DFT results

1. La$_5$Mg$_4$NaO$_{24}$W$_4$ (Cm): HSE06 computed band-gap energy (incl. SOC) 4.58 eV, ρ$_{calc}$ 6.67 g/cm3, formation energy ΔE$_{cp}$ relative to the most competing phases 14 meV per atom
2. Mg$_{14}$O$_{16}$SrZn (P4/mmm): HSE06 computed band-gap energy (incl. SOC) 4.55 eV, ρ$_{calc}$ 3.92 g/cm3, formation energy ΔE$_{cp}$ relative to the most competing phases 101 meV per atom
3. BaO$_{12}$Sr$_3$Zr$_4$ (Pm): HSE06 computed band-gap energy (incl. SOC) 5.12 eV
4. HfPbS$_3$ (Pnma), temperature: 300, carriers: holes, doping: 19: r2SCAN's bands with HSE06+D3's correction to the gap (with spin-orbit coupling) computed band-gap energy (incl. SOC) 1.68 eV
5. O$_{12}$Sn$_4$TiZr$_3$ (Pm): HSE06 computed band-gap energy (incl. SOC) 3.46 eV, ρ$_{calc}$ 5.81 g/cm3, formation energy ΔE$_{cp}$ relative to the most competing phases 148 meV per atom
6. Ga$_2$GeTe (I$\bar{4}$2d), temperature: 300, carriers: electrons, doping: 19: r2SCAN's bands with HSE06's correction to the gap (with spin-orbit coupling) computed band-gap energy (incl. SOC) 0.97 eV
7. zinc-blende BeS (F$\bar{4}$3m), temperature: 300, carriers: holes, doping: 19: r2SCAN's bands with HSE06's correction to the gap (with spin-orbit coupling) computed band-gap energy (incl. SOC) 4.06 eV [lab value: band gap 5.5 eV]
8. chalcostibite CuS$_2$Sb, temperature: 600, carriers: electrons, doping: 19: r2SCAN's bands with HSE06's correction to the gap (with spin-orbit coupling) computed band-gap energy (incl. SOC) 1.61 eV [lab value: CuS2Sb (Pnma): band gap 1.5 eV (direct, p-type)]
9. CeO$_{16}$Zr$_7$ (P$\bar{4}$m2): HSE06 computed band-gap energy (incl. SOC) 3.88 eV
10. Cd$_8$S$_7$Te (F$\bar{4}$3m): HSE06 computed band-gap energy (incl. SOC) 1.52 eV, ρ$_{calc}$ 4.89 g/cm3, formation energy ΔE$_{cp}$ relative to the most competing phases 26 meV per atom
11. AsBaFZn (P4/nmm), temperature: 300, carriers: electrons, doping: 19: r²SCAN computed band-gap energy (incl. SOC) 0.48 eV
12. Sr4Hf3TiO12 (P-1): PBE0 computed band-gap energy (incl. SOC) 5.12 eV, ρ$_{calc}$ 7.08 g/cm3, formation energy ΔE$_{cp}$ relative to the most competing phases 14 meV per atom
13. CdHgMg$_2$Se$_4$ (I$\bar{4}$2m), gap: HSE06, wavelength: 589, thickness: 500: HSE06 (with r2SCAN's spin-orbit coupling added) computed band-gap energy (incl. SOC) 1.88 eV, computed E$_g$^dir − E$_g$ (with SOC) 0.00 eV
14. Li$_{11}$Sb$_5$Zr (Cm): HSE06 computed band-gap energy (incl. SOC) 0.74 eV
15. As$_3$Ge$_2$Mg$_2$P (C2), temperature: 900, carriers: electrons, doping: 19: r2SCAN's bands with HSE06's correction to the gap (with spin-orbit coupling) computed band-gap energy (incl. SOC) 1.73 eV
16. Se$_2$TeY$_2$ (Immm), temperature: 600, carriers: holes, doping: 19: r2SCAN's bands with HSE06's correction to the gap (with spin-orbit coupling) computed band-gap energy (incl. SOC) 2.06 eV